* Hf3Bi (space group P4_2/n): r2SCAN+rVV10 density 13.57 g/cm³, energy above competing phases 64 meV/atom, cohesive energy 5.80 eV/atom, states at Fermi level 0.56 per eV per atom
* Cd4GeTeS5 (space group Cc): r²SCAN density 4.76 g/cm³, energy above competing phases -3 meV/atom, cohesive energy 2.94 eV/atom
* Ba13GeO14 (space group P2_1/m): r²SCAN density 5.83 g/cm³, energy above competing phases 48 meV/atom, cohesive energy 5.17 eV/atom
* leucite-type TlAlSi2O6: r²SCAN density 4.23 g/cm³, energy above competing phases 2 meV/atom, cohesive energy 6.02 eV/atom
* K8Ba4Y4Se11SI3Br (space group Pm): r²SCAN density 4.03 g/cm³, energy above competing phases 63 meV/atom, cohesive energy 4.12 eV/atom
* Li5HfTa6O12F3 (space group P-6c2): r²SCAN density 8.62 g/cm³, energy above competing phases 167 meV/atom, cohesive energy 6.37 eV/atom
* lithium fluoride (space group P6_3/mmc): r²SCAN density 2.31 g/cm³, energy above competing phases 25 meV/atom, cohesive energy 4.37 eV/atom; vs measured: LiF (Fm-3m): density = 2.638 g/cm³ (single crystal, 298 K), cohesive energy = 202.11 kcal/mol, or 4.3821 eV per atom (single crystal, 0 K)
* Ra4Ba4PtHf7O24 (space group P-43m): r2SCAN+rVV10 density 9.42 g/cm³, energy above competing phases 6 meV/atom, cohesive energy 6.86 eV/atom
* Co5Be3GeSi (space group R3m): r²SCAN density 7.40 g/cm³, energy above competing phases 4 meV/atom, cohesive energy 4.69 eV/atom, states at Fermi level 0.19 per eV per atom
* Zn3Si4H4Br6 (space group P-3m1): r2SCAN+rVV10 density 3.66 g/cm³, energy above competing phases 51 meV/atom, cohesive energy 2.99 eV/atom
* Li2Cd (space group P6_222): r²SCAN density 3.85 g/cm³, cohesive energy 1.59 eV/atom, states at Fermi level 0.327 per eV per atom
* Pd3SnO8 (space group P2_1/c): r²SCAN density 7.21 g/cm³, energy above competing phases 18 meV/atom, cohesive energy 3.98 eV/atom
* Hf2AsTe2 (space group R-3m): r2SCAN+rVV10 density 8.85 g/cm³, energy above competing phases -7 meV/atom, cohesive energy 5.35 eV/atom, states at Fermi level 0.29 per eV per atom
* TbGaF4 (space group Cm): r²SCAN density 5.01 g/cm³, energy above competing phases 205 meV/atom
* AgMoOF5 (space group P-1): rev-vdW-DF2 density 4.22 g/cm³, energy above competing phases -14 meV/atom
* ZnGa2ON2 (space group P3m1): r²SCAN density 5.99 g/cm³, energy above competing phases 12 meV/atom, cohesive energy 4.24 eV/atom